Simulation summary

At the evGW0@r²SCAN level, orthorhombic ScBiO4 (Cmmm) ((010) in-plane biaxial strain of +1%) shows an optical absorption threshold at 10 per micron of 3.188 eV, a reflectance at 589 nm of 15.90 %, a n(589 nm) of 2.326, a k (589 nm) of 0.003, a n(193 nm) of 2.138 and a k (193 nm) of 0.537.
At the DFT (LDA) level, Y2Se3 (P-3m1) (+0.75% shear strain between [1-100] and [0001]) shows an optical absorption threshold at 10 per micron of 2.117 eV, a reflectance at 589 nm of 34.34 %, a n(589 nm) of 3.772, a k (589 nm) of 0.457, a n(193 nm) of 1.552 and a k (193 nm) of 2.208.
According to DFT-PBEsol, Bi6O8Se (R-3) (on the lattice of Bi6O8S) has an optical absorption threshold at 10 per micron of 2.349 eV, a reflectance at 589 nm of 32.63 %, a n(589 nm) of 3.659, a k (589 nm) of 0.134, a n(193 nm) of 1.824 and a k (193 nm) of 2.042.
According to LAK, monoclinic silver niobate (C2/m) has an optical absorption threshold at 10 per micron of 3.219 eV, a reflectance at 589 nm of 17.85 %, a n(589 nm) of 2.463, a k (589 nm) of 0.000, a n(193 nm) of 2.059 and a k (193 nm) of 1.138.
According to GW (G0W0 from HSE06), tetragonal SnGeO4 (I-4) has an optical absorption threshold at 10 per micron of 6.692 eV, a reflectance at 589 nm of 4.616 %, a n(589 nm) of 1.547, a k (589 nm) of 0.000, a n(193 nm) of 1.883 and a k (193 nm) of 0.013.
According to r²SCAN+D3(BJ), orthorhombic arsenic trifluoride (Ama2) has an optical absorption threshold at 10 per micron of 6.209 eV, a reflectance at 589 nm of 5.153 %, a n(589 nm) of 1.587, a k (589 nm) of 0.000, a n(193 nm) of 2.485 and a k (193 nm) of 0.563.
As measured, As2S3 (amorphous) at ambient pressure has a refractive index of 2.46 (at 1150 nm, 298 K). According to rev-vdW-DF2, anorpiment (arsenic trisulfide) (pressure: 0.5 GPa) has an optical absorption threshold at 10 per micron of 2.240 eV, a reflectance at 589 nm of 34.39 %, a n(589 nm) of 3.816, a k (589 nm) of 0.261, a n(193 nm) of 1.504 and a k (193 nm) of 1.955.
At the DFT-r2SCAN level, monoclinic Mg2PbZnTe4 (Pm) (uniaxial [100] strain of +1.5%) shows an optical absorption threshold at 10 per micron of 2.241 eV, a reflectance at 589 nm of 30.60 %, a n(589 nm) of 3.448, a k (589 nm) of 0.299, a n(193 nm) of 1.514 and a k (193 nm) of 2.153.
According to r²SCAN50, orthorhombic indium selenide chloride (Pmmn) (cell parameters taken from ScSeCl) has an optical absorption threshold at 10 per micron of 5.604 eV, a reflectance at 589 nm of 13.86 %, a n(589 nm) of 2.186, a k (589 nm) of 0.000, a n(193 nm) of 3.329 and a k (193 nm) of 0.792.
According to DFT-r2SCAN, rhombohedral K3Ag3SbAs (R3m) (pressure: 4.5 GPa) has an optical absorption threshold at 10 per micron of 1.823 eV, a reflectance at 589 nm of 40.47 %, a n(589 nm) of 4.259, a k (589 nm) of 0.980, a n(193 nm) of 1.124 and a k (193 nm) of 1.286.
At the DFT-PBEsol level, monoclinic ZnSb2SeSCl2 (Cm) (cell parameters taken from HgSb2SeSCl2) shows an optical absorption threshold at 10 per micron of 1.039 eV, a reflectance at 589 nm of 31.89 %, a n(589 nm) of 3.231, a k (589 nm) of 1.036, a n(193 nm) of 1.170 and a k (193 nm) of 1.748.
At the DFT-HSE06 level, tetragonal Ac2HfN2Te2 (I4/mmm) shows an optical absorption threshold at 10 per micron of 2.619 eV, a reflectance at 589 nm of 28.44 %, a n(589 nm) of 3.276, a k (589 nm) of 0.169, a n(193 nm) of 2.376 and a k (193 nm) of 2.234.
According to DFT-HSE06, orthorhombic Sb2TeO6 (Cmce) has an optical absorption threshold at 10 per micron of 3.203 eV, a reflectance at 589 nm of 18.53 %, a n(589 nm) of 2.512, a k (589 nm) of 0.005, a n(193 nm) of 2.462 and a k (193 nm) of 1.519.
At the SCAN0 level, orthorhombic CSe (Pnma) (pressure: 0.5 GPa) shows an optical absorption threshold at 10 per micron of 4.901 eV and a k (589 nm) of 0.000.
According to DFT-PBEsol, trigonal Na2TeF6 (P312) has an optical absorption threshold at 10 per micron of 4.007 eV, a reflectance at 589 nm of 6.763 %, a n(589 nm) of 1.703, a k (589 nm) of 0.000, a n(193 nm) of 1.683 and a k (193 nm) of 0.116.
According to SOGGA11-X, wurtz-stannite copper zinc germanium selenide has an optical absorption threshold at 10 per micron of 3.382 eV, a reflectance at 589 nm of 20.41 %, a n(589 nm) of 2.648, a k (589 nm) of 0.000, a n(193 nm) of 3.116 and a k (193 nm) of 1.330.